Calculated properties

At the r²SCAN+rVV10 level, a Pb substitutional on In (site 2 of 3) in orthorhombic Ba2Pd3AgIn4 (space group C222, no. 21) (1 of 12 replaced) shows a density of states within about 0.4 eV of the Fermi level of 0.534 states/eV per atom.